Calculated properties

At the rVV10 level, C2H12Al2N2 (space group P21/c) shows a hole mass (harmonic mean over directions) of 1.876 m_e.